With PBEsol, we obtain for ScInY2O6 [R3] a lattice constant a of 5.586 Å and a lattice constant c of 14.54 Å.
Calculations on rhombohedral Bi with PBE yield a lattice constant a of 4.586 Å, a lattice constant c of 12.14 Å, a density of 9.417 g/cm³, a mean distance to the nearest neighbour of 3.108 Å and a shortest distance between two atoms of 3.108 Å. When Bi (R-3m) is measured, a = 4.546, c = 11.86 Å (hex) and the density is 9.8 g/cm³ (rhombohedral, 298 K).
Calculations on hexagonal ZnTe [P63mc] with PBEsol yield a lattice constant a of 4.282 Å and a lattice constant c of 7.049 Å. In the lab, it shows a = 4.31, c = 7.09 Å (hexagonal high-temperature form, high-temperature form, above 430 C).
Calculations on ordered In0.125Ga0.875Se [P1] with PBE+D3(BJ) yield a lattice constant a of 3.802 Å, a lattice constant b of 6.586 Å and a lattice constant c of 16.49 Å.
Calculations on germanium-site iron in ordered Ge0.5Si0.5O2 [Cmmm] (sublattice concentration 1/4) with PBE yield a lattice constant a of 6.104 Å, a lattice constant b of 6.173 Å, a lattice constant c of 2.801 Å, a mean distance from the doped site to its 6 nearest neighbours of 1.886 Å and a change in volume per atom of -0.778 %.
With PBEsol, we obtain for Fe2O3 [R-3c] a lattice constant a of 4.729 Å, a lattice constant c of 13.27 Å, a density of 6.191 g/cm³, a mean distance to the nearest neighbour of 1.880 Å and a shortest distance between two atoms of 1.880 Å. As measured, it has a = 5.039, c = 13.76 Å (hematite, powder, hydrothermal, annealed at 673 K, 36 nm crystallites, 0.35% water loss, X-ray diffraction) and a density of 5200 kg/m³ (hematite, 293 K).
Calculations on 2H-WS2 with rev-vdW-DF2 yield a lattice constant a of 3.172 Å, a lattice constant c of 12.40 Å, a density of 7.622 g/cm³, a mean distance to the nearest neighbour of 2.417 Å and a mean spacing of the layers of 6.201 Å. Measurements on WS2 (P63/mmc) find a = 3.155, c = 12.35 Å (hexagonal) and a density of 7.5 g/cm³ (hexagonal, 298 K).
Calculations on titanium-site zirconium in TiLi5NAs2 [P4/mmm] (sublattice concentration 1/4) with PBEsol yield a lattice constant a of 5.518 Å, a lattice constant c of 4.079 Å, a mean distance from the doped site to its 2 nearest neighbours of 2.124 Å and a change in volume per atom of 3.150 %.
With PBEsol, we obtain for cadmium-site antimony in ordered Cd0.25Zn0.75Se [P-43m] (sublattice concentration 1/4) a lattice constant a of 5.795 Å, a mean distance from the doped site to its 4 nearest neighbours of 2.781 Å and a change in volume per atom of 2.606 %.
Calculations on Al4Se3S [P3m1] (under +3% of biaxial strain in the (0001) plane) with PBE+D3(BJ) yield a lattice constant a of 3.794 Å and a lattice constant c of 15.86 Å.
With r2SCAN, we obtain for Se substituting for Sb (site 2 of 5) in InGa6As2Sb5 [R3m] (5% Se) a lattice constant a of 4.291 Å, a lattice constant c of 73.46 Å, a mean distance from the doped site to its 4 nearest neighbours of 2.612 Å and a change in volume per atom of -0.139 %.
Calculations on TaScC2 [P63/mmc] with PBEsol yield a lattice constant a of 3.201 Å and a lattice constant c of 10.31 Å.